Within r2SCAN+rVV10 shifted to the HSE06 gap, Br8In2KNa (I-4m2) is found to have a n(E ⊥ c) at 589 nm of 1.75 and a refractive index n in the crystallographic c direction at λ = 589 nm of 1.86.
AgBiCuO4 (Imma) was studied in r2SCAN+U, where its density of states at the Fermi energy equals 0.071 per eV per atom.